magnesium germanium nitride (R-3m) by AM05 → cell volume per atom 14.0 A^3/atom
wurtzite indium nitride (P63mc), +0.75% (0001) biaxial strain by PBE → E(ε) − E(0) 1.323 meV/atom, mean in-plane stress σ∥ (positive = tensile) 1.755 GPa
PbSi3C4 (Cm), keeping the SnSi3C4 lattice by r2SCAN → effective mass of electrons 0.48 m₀
ferroelectric lithium niobate, -1.5% (0001) biaxial strain by LDA → lattice strain perpendicular to the (0001) planes 0.991 %
barium oxide (P4/nmm), keeping the PbO lattice by r2SCAN → mh* (harmonic average over directions) 1.501 m₀
Mo4S4Se3Te (P3m1), +1.5% (0001) biaxial strain by PBE+D3(BJ) → lattice parameter a 3.285 angstrom, lattice parameter c 24.86 angstrom, ρ 6.264 g/cm3, average nearest-neighbor distance 2.472 angstrom, d_min(S–first shell) 2.411 angstrom, longest S–neighbour distance in the first coordination sphere 2.423 angstrom
MnZnO2 (P-6m2) by PBEsol (remark: not the ground state) → electronic DOS in a window of about ±0.2 eV centered on the Fermi energy 0.164 states/eV per atom, avg. Fermi velocity vF 3.325 10⁵ m/s, spin polarization P close to the Fermi level 80.62 %, max. atomic spin moment ms 4.372 Bohr magnetons
CsSnBrI2 perovskite (P4/mmm), +1.5% biaxial strain in the (001) plane by PBEsol → mean in-plane stress σ∥ (positive = tensile) 0.671 GPa
SnHgS2 (P-6m2) by PET-OMat-S (machine-learned potential) (remark: doubtful: it includes the strain energy of another functional's geometry) → ΔEf -0.09 eV per atom
SnCdO2 (P4mm) by rev-vdW-DF2 → min. optical phonon freq. at Γ (imag. as negative) 111.7 cm-1
PbCo3Ti3Si2 (P-62m) by MACE-MPA-0 (machine-learned potential) → elastic stiffness constant C44 87.34 GPa, isotropic Poisson ratio (VRH) 0.350, aggregate compressional wave velocity VP 5.137 km s⁻¹, transverse acoustic velocity vT in polycrystalline form 2.467 km s⁻¹, Debye temperature from elastic wave velocities 336.4 K
InGa2As3 (I-4m2) by HSE06 → computed smallest direct gap 0.902 eV
L12 Pt3Sc (Pm-3m) by r2SCAN → electronic DOS in a window of about ±0.2 eV centered on the Fermi energy 0.667 states/eV per atom, Hill shear modulus 100.6 GPa, Hill-averaged Young's modulus 261.8 GPa, elastic stiffness constant C11 319.3 GPa, elastic stiffness constant C12 169.5 GPa, elastic stiffness constant C44 122.6 GPa
K3Cl2I (P-6m2) by r2SCAN → computed energy gap 4.08 eV
Os (P63/mmc), +2.25% biaxial strain in the (0001) plane, other dimensions held by PBEsol → average nearest-neighbor distance 2.691 angstrom, d_min(Os–first shell) 2.691 angstrom, longest Os–neighbour distance in the first coordination sphere 2.791 angstrom
BiGaMn6 (P-6m2) by LDA → magnetic moment per atom 0.98 μB/atom
LiOsO3 (R-3c), +0.75% biaxial strain in the (0001) plane by PET-OMAD-S (machine-learned potential) → E(ε) − E(0) 0.924 meV/atom, mean in-plane stress σ∥ (positive = tensile) 2.009 GPa
ordered Mg0.8Zn0.2O (R-3m), -1.5% (10-10) biaxial strain by PBE → computed smallest direct gap 3.368 eV
ordered Hf0.5Ti0.5N (P4/nmm) by LDA (remark: doubtful: it includes the strain energy of another functional's geometry) → ΔEf -2.40 eV per atom
ZrVCN (P4/mmm) by PET-OMat-S (machine-learned potential) → cell volume per atom 11.0 A^3/atom
V2CoSe4 (C2/m), +2% strain along [100], no Poisson relaxation by r2SCAN → electronic DOS in a window of about ±0.2 eV centered on the Fermi energy 0.666 states/eV per atom, E(ε) − E(0) 3.032 meV/atom, uniaxial stress (+ tensile, − compressive) 2.824 GPa
cubic barium titanate (Pm-3m), -1% uniaxial strain parallel to [001] by revPBE (remark: doubtful) → mh* (harmonic average over directions) 1.116 m₀
HgY2P2Br2 (R3m) by PET-OMat-S (machine-learned potential) → cell volume per atom 30.3 A^3/atom
Ru2PbSrO6 (I-42m), +2.4% (100) biaxial strain by PBE → computed energy gap 0.00 eV
NbTaCu2O6 (R-3) by MACE-MPA-0 (machine-learned potential) → ΔEf -2.05 eV per atom
Cs2Ge2Br3I3 (Pmmm), at 1.5 GPa by PBEsol → computed energy gap 0.22 eV
ScRh6C2S2 (Pm), +3% biaxial strain in the (100) plane by TPSS → electronic DOS in a window of about ±0.4 eV centered on the Fermi energy 0.523 states/eV per atom
Ni3RuGe2Si2 (Pm) by PBEsol → electronic DOS in a window of about ±0.2 eV centered on the Fermi energy 0.244 states/eV per atom
Nb2TaGeO8 (Pmm2) by PBE (remark: doubtful: the average over energy may be far from the value at the Fermi level itself, and can even change the other way) → electronic DOS in a window of about ±0.4 eV centered on the Fermi energy 0.353 states/eV per atom
2H-CuGaO2 (P63/mmc) by PBE → min. optical phonon freq. at Γ (imag. as negative) 50.80 cm-1
Cu2AsCl (P3m1), +1% (0001) biaxial strain by MACE-MPA-0 (machine-learned potential) → E(ε) − E(0) 0.658 meV/atom, mean in-plane stress σ∥ (positive = tensile) 0.578 GPa
scheelite-type hafnium germanate by r2SCAN → computed smallest direct gap 5.140 eV